{"compound": "TlCaI3", "space_group": "P21/m, monoclinic", "method": "HSE06 hybrid DFT", "calculated VBM–CBM gap [eV]": 3.9}